Sc segregant at the N-terminated Cu(111)/TiN(111) coincidence interface, interfacial solute density of one atom per 0.66 nm², 4:3 surface cells in coincidence at 30°, TiN side strained by -2.4% and -2.4% | r2SCAN (remark: not checked against measurements; an idealized interface, with no sites tried inside the TiN; the two sides sheared, so it depends on the coverage) | ΔE$_{seg}$^s, bulk Cu substitutional site → TiN fracture surface (negative if segregation is favored): -4.53 eV
theta-Al$_2$O$_3$, defect pair of Hf incorporated on the Al sublattice and N incorporated on the O sublattice, charge -1, spin 1/2, on the Al site with 6 O at a mean 1.93 Å and the O site with 4 Al at a mean 1.93 Å, about Cs symmetry, nucleus: O with 2 Al at 1.75 to 1.80 Å and 1 Hf at 2.04 Å, 2.04 Å from the atom with the most spin, mean of 2 alike | PBEsol on HSE06 geometries | ¹⁷O Fermi contact term: -36.0 MHz | ¹⁷O anisotropic HFCC A$_{aniso}$ (A∥ = A$_{iso}$ + 2A_aniso): -7.32 MHz | ¹⁷O quadrupolar coupling constant C$_Q$: -1.55 MHz | net spin within the atom's Voronoi cell: 0.071 electrons
the reaction RuCl2(CO)3* → RuCl2(CO)2* + CO* on Al-terminated RuAl(100) precovered with 3.7 C2H5 per nm², 1.07 nm² cell | rev-vdW-DF2 (remark: this method missed its lab check on clean surfaces' barriers; the layer rearranges into a higher form than its reference, and a lower one may exist) | barrier height from the adsorbed reactant to the transition state: 0.88 eV
a-GaZnO (Ga:Zn = 2:1), Zn atom (bonded to 4 O at 1.93 to 1.98 Å), defect-free quenched configuration #6 | LAK on r2SCAN geometries (remark: such values missed their lab check; a learned potential made the glass) | ⁶⁷Zn NMR quadrupolar coupling parameter C_Q: -15.9 MHz
oxygen at the Σ3 (111) coherent twin boundary with a [1$\bar{1}$0] tilt axis in fcc iridium, with 1.3 solute atoms per square nanometre | RPBE (remark: the same calculation in r2SCAN missed its lab check) | segregation energy at the most stable site, relative to the most stable site in bulk Ir (negative = bound): -0.15 eV
HfO2 (Pca21), Y on Hf's site next to interstitial H, charge +1, spin 1/2, about C1 symmetry, nucleus: Hf with 7 O at 2.03 to 2.31 Å, 4.53 Å from the atom with the most spin | HSE06 (remark: the electron may be partly the host's own; the isotropic part lacks core polarization) | isotropic hyperfine coupling constant of ¹⁷⁷Hf: 1.93 MHz | ¹⁷⁷Hf anisotropic hyperfine parameter b (A∥ = a + 2b): 2.31 MHz
diamond cubic Si (Fd-3m), In on Si's site next to Pt on Si's site, charge 0, spin 1/2, about Cs symmetry, nucleus: In with 3 Si at 2.54 to 2.55 Å and 1 Pt at 2.63 Å, part of the defect, 3.95 Å from the atom with the most spin | DD-PBE0 on HSE06 geometries | net spin within the atom's Voronoi cell: 0.013 electrons
fluorine-passivated Ge(100)-2×1 surface with one fluorine atom on each dimer atom, etch step F2(g) → F (on a further Ge and a further Ge) + F (on the site's own Ge), with the surface's Ge-Ge parted (the first reaction of F2 near the Ge-Ge back bond of (*Ge)GeF3; once the site has reacted with 2 F2), simulation cell of 1.28 nm² | r2SCAN+rVV10 (remark: its k-points omit Γ, so the gap may be too wide) | slab HOMO energy vs. vacuum before the reaction step: -7.50 eV | LUMO level of the slab before the etch step (E$_{vac}$ = 0): -6.06 eV
gaseous Nb(NH2), name: amidoniobium | binary-encounter-Bethe (BEB) theory on G0W0 levels//ωB97X-D3(BJ) (remark: not checked against measurements) | total ionisation cross section σ$_{ion}$ for 8 eV electrons: 0.859 Å² | total ionisation cross section σ$_{ion}$ for 10 eV electrons: 2.21 Å² | total ionisation cross section σ$_{ion}$ for 12 eV electrons: 3.54 Å² | total ionisation cross section σ$_{ion}$ for 15 eV electrons: 5.22 Å² | total ionisation cross section σ$_{ion}$ for 20 eV electrons: 7.32 Å² | total ionisation cross section σ$_{ion}$ for 30 eV electrons: 9.53 Å²
TaC (Fm$\bar{3}$m), Bi diffusion via vacancies, substitutional on the C site, paired with a C vacancy, chemical potentials limited by the elemental phases or spontaneous vacancy formation, competing compounds neglected | PBEsol on r2SCAN geometries (remark: the same calculation in r2SCAN missed its lab check; may not be converged with the cell's size; diffusion in real samples may be far faster) | activation energy for diffusion including vacancy formation in the tantalum-rich limit: 3.58 eV | activation energy for diffusion including vacancy formation in the carbon-rich limit: 4.01 eV
glassy LaAlO$_3$, one He atom | transition-state theory on r2SCAN+rVV10 (remark: not checked against measurements; a learned potential made the glass; uncertain by an order of magnitude or more; a real film may be far more permeable; in some cells the top is approximate, as no saddle converged) | log10 of the permeability coefficient in mol/(m·s·Pa) at infinite dilution and 25 °C, median over 5 simulation cells: -34.2 | log10 of the permeability coefficient in mol/(m·s·Pa) at infinite dilution and 200 °C, median over 5 simulation cells: -26.5 | log10 of the permeability coefficient in mol/(m·s·Pa) at infinite dilution and 400 °C, median over 5 simulation cells: -22.6
cubic BAs (F$\bar{4}$3m), Mn incorporated on the B sublattice, total magnetic moment 4 μB for q = 0 and 5 μB for q = -1 | DD-r2SCAN (remark: such values missed their lab check) | relaxation energy in charge state 0, from the equilibrium geometry of charge state -1: 0.09 eV | S$_{HR}$ in charge state 0, from the geometry of charge state -1: 4.1 | effective harmonic phonon energy of the q = 0 potential energy curve in the 0/-1 configuration coordinate diagram: 21 meV | relaxation energy in charge state -1, from the equilibrium geometry of charge state 0: 0.09 eV | S$_{HR}$ in charge state -1, from the geometry of charge state 0: 4.3 | effective harmonic phonon energy of the q = -1 potential energy curve in the 0/-1 configuration coordinate diagram: 22 meV
formation of IrH$_2$(SiHCl$_2$)(PF$_3$)$_3$ from IrH(PF$_3$)$_3$ and SiH$_2$Cl$_2$ by gas-phase oxidative addition | collision theory for hard spheres 5 Å across (remark: not checked against measurements; no saddle was found, and the real rate may be far lower; may be far slower at low pressure) | log10 rate constant (upper bound, cm3 molecule-1 s-1, 100 °C, high-P limit): -9.6 | log10 rate constant (upper bound, cm3 molecule-1 s-1, 200 °C, high-P limit): -9.6 | log10 rate constant (upper bound, cm3 molecule-1 s-1, 300 °C, high-P limit): -9.5 | log10 rate constant (upper bound, cm3 molecule-1 s-1, 400 °C, high-P limit): -9.5
HfN (Fm$\bar{3}$m), K diffusion via vacancies, Hf-site substitutional–vacancy pair, vacancy also on the Hf site | RPBE on r2SCAN geometries (remark: the same calculation in r2SCAN missed its lab check) | Q at fixed vacancy concentration: 4.17 eV
Sn at the Σ3 (112)[1-10] symmetric tilt grain boundary in bcc W, substituting on the most open W site, one solute atom per 0.74 nm² | r2SCAN (remark: this method missed its lab check) | energy change on moving the solute from a substitutional site in bulk W to the segregation site: -0.29 eV
MgZnSe2 (P-4m2), interstitial N, an ordered alloy, in the growth that favours it most, with chemical potentials relative to the elements of -1.03 eV for N | r2SCAN+rVV10 with HSE06 band edges (remark: a lower state may be missing; not checked against measurements) | E$_{form}$ at the VBM (q = +2): 3.46 eV | E$_{form}$ at the VBM (q = +1): 3.18 eV | E$_{form}$ at the VBM (q = 0): 4.23 eV | E$_{form}$ at the VBM (q = -1): 5.72 eV | defect formation energy with E$_F$ halfway between the VBM and CBM: 4.23 eV
reaction Rh(acac)(cod)* → Rh(acac)* + cod* on Rh(211) precovered with 1.1 acac per nm², 1.78 nm² cell, acac: acetylacetonate, cod: 1,5-cyclooctadiene | optB88-vdW//rev-vdW-DF2 (remark: the same calculation in rev-vdW-DF2 missed its lab check on clean surfaces' barriers; the barrier may be far too high, as the path may not begin at the reactant's lowest pose; close to its periodic image, so may depend on the cell's size; the clean surface was searched harder than the layer; DFT didn't follow the whole path) | E$_{TS}$(covered) − E$_{TS}$(clean), both relative to the gas phase: 0.47 eV
bare rutile TiO2(110), ordered monolayer of the amine C10H6F17N (R-NH2 → RNH2*, R = 1H,1H,2H,2H-perfluorodecyl) | optB88-vdW on rev-vdW-DF2 geometries (remark: this kind of calculation missed its lab check; sensitive to the slab's thickness) | coverage Γ of lowest E per molecule (tested at 2.09, 2.61 and 3.49): 2.61 molecules/nm²
superlattice of alternating (110) layers of perovskite CaTiO$_3$ and CaHfO$_3$, alternating layers 1 and 1 cation planes thick, unstressed, P21/c structure, pseudocubic setting with a ≤ b | PBEsol on r2SCAN+rVV10 geometries (remark: not checked against measurements) | average Born effective charge of Ti along the a axis: 5.92 e | avg. Ti Born effective charge (BEC, bb component): 5.75 e | Born effective charge along c averaged over all Ti ions: 5.26 e | average Born effective charge of O along the a axis: -2.83 e | avg. O Born effective charge (BEC, bb component): -2.80 e | Born effective charge along c averaged over all O ions: -2.61 e
monolayer GaSe-type AlSe on a polar monolayer of CuInP2Se6, √3×√3 on 1×1 cells, rotated by 30°, the polar layer strained to fit, the polar layer's dipole away from GaSe-type AlSe, which lies on its side without the Cu | optB86b-vdW (remark: not checked against measurements; sensitive to the choice of valence shells) | interlayer adhesion energy: 19.54 meV Å⁻² | interlayer separation measured between the facing planes of atoms: 3.250 Å
MoBr$_4$ at Si-terminated MoSi$_2$(112) (tetragonal polymorph) precovered by 6.5 CH$_3$ per nm², in-plane cell area 1.24 nm² | rev-vdW-DF2 (remark: the surface itself rearranges; the layer rearranges into a higher form than its reference, and a lower one may exist; an adsorbed state may be short-lived; the layer has a lower arrangement that the search missed; may include a further rebuilding of the surface) | adsorbate net charge from Bader charge analysis: -0.16 e | work-function difference between the surface with and without the adsorbate: 0.61 eV | highest adsorbate normal-mode frequency (harmonic approximation): 303 cm^-1
Cu(CH3NC(CH2)NCH3) adsorbed on Al/Cu-terminated θ-CuAl2(101) | rev-vdW-DF2 | maximum C–N bond distance in the adsorbate: 1.48 Å
amorphous Ga2O3, Ga atom (bonded to 5 O; 3.03 Å from the defect) at interstitial H (charge +1; as a hydroxyl; nearest metals Ga at 2.4 Å, Ga at 2.5 Å, Ga at 2.8 Å, Ga at 3.0 Å and Ga at 3.1 Å) | r2SCAN (remark: not checked against measurements; a learned potential made the glass; includes a lasting rearrangement of the glass; without the cell's charged background, about 0.2 eV higher per unit of positive charge; with the core hole its sign may differ) | Ga 1s BE shift (initial state only) vs. mean Ga BE of the defect-free film: -0.02 eV | Ga 1s binding energy shift in the initial-state approximation, relative to the same atom without the defect: 0.26 eV
HfZrO$_4$ (Cmmm), Co incorporated on the Hf sublattice | DD-RSH-CAM (remark: the carriers may be the host's own; a charge may not be stable; a further charge may be stable; this method missed its lab check) | most positive stable charge: 3 e